1. Cu1 La1 Si1 in P63/mmc, #194, DFT-r2SCAN optimised crystal structure: HSE06 Sharvin conductance per unit area through the (0001) plane 0.104 ×10¹⁵ S/m², Sharvin conductance per unit area through the (10-10) plane 0.202 ×10¹⁵ S/m², Sharvin conductance per unit area through the (11-20) plane 0.202 ×10¹⁵ S/m², Sharvin conductance per unit area through the (10-11) plane 0.193 ×10¹⁵ S/m²
2. F2 adsorbed on amorphous Al2O3 with 7.2 F per nm², associative (non-dissociative) adsorption at 0.90 nm⁻²: r2SCAN+rVV10 (remark: not checked against measurements; one small patch, and a learned potential made the glass; the surface is metastable, as it has a lower form; at best metastable, as a reacted form is lower in r2SCAN+rVV10) E_slab+ads − E_slab − E_ads,free -0.36 eV
3. alpha-gallia in R-3c, #167, Cl replacing O, chemical potentials referenced to the elemental phases: HSE06 (remark: not checked against measurements) formation energy for EF in the middle of the band gap 3.08 eV, stable charge state q at midgap EF 1 e, formation energy (charge +1, Fermi level at VBM) 0.76 eV
4. tungsten carbide in P-6m2, #187, WC-type, (0001)[1-100] shear, other stress components relaxed: r2SCAN τ_true at shear strain γ = 15.6% 36.5 GPa, τ_true at shear strain γ = 17.5% 35.5 GPa, τ_true at shear strain γ = 21% 32.1 GPa
5. InGaZnO4 (amorphous, low density, 4.75 g/cm³), O atom (neighbours Ga at 1.86 Å (which has 4 O), Zn at 1.99 Å (4 O), In at 2.13 Å (5 O); 1.7 Å from the defect) at an O vacancy (charge +2; the missing O was bonded to 1 In, 1 Ga and 1 Zn; nearest metals Zn at 2.0 Å, In at 2.3 Å, Ga at 2.9 Å, Zn at 3.2 Å and Ga at 3.3 Å): LAK ΔSCF on r2SCAN geometries (remark: not checked against measurements; a learned potential made the glass; without the cell's charged background, about 0.2 eV higher per unit of positive charge) O 1s core-level shift (CLS) from the mean O binding energy in the pristine film 0.50 eV
6. gas-phase reaction InH2(NEt2) → InH2 + NEt2: a collision-limit estimate on PBE0-D3(BJ) (remark: not checked against measurements) maximum possible log10 k∞ at 200 °C, k∞ in s⁻¹ -8.8, maximum possible log10 k∞ at 300 °C, k∞ in s⁻¹ -4.1, maximum possible log10 k∞ at 400 °C, k∞ in s⁻¹ -0.8
7. amorphous oxide with a metal composition of In:Ga:Zn = 2:1:1, O atom (neighbours Zn at 1.97 Å (which has 4 O), In at 2.13 Å (5 O), In at 2.19 Å (5 O), In at 2.22 Å (5 O)), non-defective cell, melt-quench realization 1: LAK ΔSCF on r2SCAN geometries (remark: not checked against measurements; a learned potential made the glass) O 1s core-level shift (CLS) from the mean O binding energy in the pristine film 0.46 eV
8. aqueous-phase scission of the silicon–oxygen bond in Si(OH)3-OSi(OH)F2 (a molecular model for SiO2) by the OH⁻ ion, microsolvated by 3 extra waters, 1 mol/L etchant, associative route: r2SCAN-D4/SMD//B3LYP-D4 (remark: this method missed its lab check; the change with temperature is unreliable) log10 of the Eyring rate constant per bond (s⁻¹) at 80 °C and 1 M etchant 3.2
9. ionizing collision of an electron with a free WFCl5 molecule producing WFCl4 + Cl⁺ + 2e: PBE0-D3(BJ)//ωB97X-D3(BJ) (remark: not checked against measurements) 0 K thermochemical limit for the reaction 15.25 eV
10. surface reaction CH3C(C)C(CH2)CH3(ads) + O(ads) → CH3C(CH2)C(C)CH2(ads) + OH(ads) on Ru(10-15): RPBE//rev-vdW-DF2 (remark: not checked against measurements) reaction energy E_rxn, non-interacting separate adsorbates -0.10 eV
11. an isolated pair of neutral Y and Ag atoms, lowest electronic state found, relative to the separate atoms: scalar-relativistic LDA (remark: not checked against measurements) interaction energy at a separation of 0.3 Å 10822.5 eV, interaction energy at a separation of 0.35 Å 7393.0 eV, interaction energy at a separation of 0.4 Å 5192.7 eV, interaction energy at a separation of 0.45 Å 3654.5 eV, interaction energy at a separation of 0.5 Å 2653.3 eV, interaction energy at a separation of 0.6 Å 1511.2 eV
12. Si(001)–HfSiO4 interface, Si atom (bonded to 4 Si at 2.32 to 2.40 Å; 1.8 Å into the Si from the interface) in a stack: HSE06 ΔSCF (remark: atoms' shifts narrowly missed their lab check; one small model of the interface; the frozen core made Si's shifts 12% too large in test molecules) Si 2p XPS peak shift towards higher binding energy from the average position inside the elemental silicon -0.21 eV
13. bare Ir(111), O atom (in CHO; bonded to C, and to Ir of the surface) of reacted HCHO (split into CHO (on Ir) and H (on Ir)), coverage 0.98 per nm²: PBEsol ΔSCF on r2SCAN+rVV10 geometries (remark: not checked against measurements; other products may be lower) BE(O 1s) + Φ(adsorbate-free surface) − BE(O 1s, O bonded to C in HCHO gas) -2.80 eV
14. dimethylaluminum chloride on clean Ti(0001), associative (non-dissociative) adsorption at 0.84 nm⁻²: r2SCAN+rVV10 (remark: the slab's magnetism is unchecked; the slab's magnetism is probably much exaggerated; at best metastable, as a reacted form is lower in r2SCAN+rVV10; some Bader basins are ill defined) Bader charge on the adsorbate (net, positive for electron loss) -1.97 e
15. ZrCl4 on the TiN(111) surface passivated by a complete layer of NH where the next N layer would be, associative (non-dissociative) adsorption at 1.08 nm⁻²: RPA@PBEsol//r2SCAN+rVV10 (remark: not checked against measurements; an idealized termination) E_slab+ads − E_slab − E_ads,free -1.44 eV
16. SiH2(NHtBu)2 adsorbed on bare Co(0001), associative (non-dissociative) adsorption at 0.68 nm⁻²: r2SCAN+rVV10 (remark: at best metastable, as a reacted form is lower in r2SCAN+rVV10) surface deformation energy 0.17 eV, adsorbate preparation energy 1.85 eV, interaction energy of the deformed adsorbate and surface -4.97 eV, adsorption energy contribution from nonlocal vdW correlation -0.93 eV
17. rocksalt-phase Al0.83Sc0.17N, O on 12.5% of anion sites, compensating cation vacancies on 4.17% of cation sites, fully relaxed, single Al38Sc8N42O6 SQS: HSE06 on r2SCAN+rVV10 geometries (remark: not checked against measurements) highest occupied level relative to that of the wurtzite phase, aligned at the anions 0.12 eV, lowest unoccupied level relative to that of the wurtzite phase, aligned at the anions -0.61 eV
18. gas-phase ion-pair formation e⁻ + Si(O)MeF → SiOF⁻ + CH3⁺ + e⁻: ωB97M-V//ωB97X-D3(BJ) (remark: not checked against measurements) 0 K thermochemical limit for the reaction 10.56 eV
19. Mg and Ta co-doped wurtzite AlN (16.7% and 8.33% of cation sites, respectively), (0001) film, equibiaxial strain +3%, one SQS realization, cell contents Al36Mg8Ta4N48: r2SCAN (remark: the same calculation in r2SCAN+rVV10 missed its lab check) electronic dielectric constant in the basal plane 4.62, optical dielectric constant along the c-axis 4.87
20. gaseous RuO3, name: ruthenium trioxide: r2SCAN-D4//ωB97X-D3(BJ) (remark: not checked against measurements; the double hybrid and the other functionals disagree) adiabatic ionization energy 10.55 eV, vertical detachment energy (VDE) of the anion 3.03 eV
21. α-cristobalite SiO2(101) with 4.9 single silanols per nm², surface O atom (bonded to H and Si, and to B of the adsorbate; donating an H bond to O; level with the adsorbate-free surface's top heavy atom) beside intact adsorbed BF3, coverage 0.61 per nm²: HSE06 ΔSCF on r2SCAN+rVV10 geometries (remark: its lab check passed, but had no case like this) O 1s core-electron binding energy (CEBE) from the adsorbate-free substrate's vacuum level on a scale anchored to one measured line 540.24 eV, oxygen 1s core-electron binding energy shift (ΔCEBE) from the same level in the substrate 2.29 eV
22. interstitially incorporated O2 molecule in amorphous indium-zinc oxide (In:Zn molar ratio of 1:3), at a site beside a void where it rests at charge -1 as a superoxide ion, with O bonded to Zn at 2.15 Å, Zn at 2.31 Å, and O bonded to Zn at 2.06 Å, Zn at 2.21 Å, Fermi level at the conduction band minimum, against O2 gas: DD-PBE0 (remark: a learned potential made the glass; not checked against measurements, and a related check on crystals missed; without dispersion; one site in one model) ΔEf (charge -1) 0.30 eV, ΔEf (charge -2) -0.31 eV
23. clean (111) facet of Cu, tetrakis(dimethylamido)hafnium adsorbed on a full inhibitor layer of pivalic acid (bound by tBuCOOH → C5H9O2* + ½ H2; 3.4 per nm²), less one molecule per cell,, surface cell area 1.48 nm²: transition-state theory on optB88-vdW//r2SCAN+rVV10 (remark: not checked against measurements; the inhibitors move aside, over an unknown barrier; with estimated vibrations) Arrhenius parameter Ea of molecular desorption at 250 °C 1.21 eV, log10 of the molecular desorption rate constant in s⁻¹ at 150 °C 7.9, log10 of the molecular desorption rate constant in s⁻¹ at 250 °C 10.6, log10 of the molecular desorption rate constant in s⁻¹ at 350 °C 12.5
24. wurtzite Al0.67Sc0.33N:O with 6.25% anion-site substitution and 2.08% of cation sites vacant for charge compensation, fully relaxed, one Al31Sc16N45O3 SQS, uniform switching through the layered hexagonal (P6_3/mmc) structure: r2SCAN+rVV10 transition-state cell volume normalised by the number of cation sites 21.96 Å³, transition-state c/a ratio 1.286, computed VBM–CBM gap (at the transition state) 2.21 eV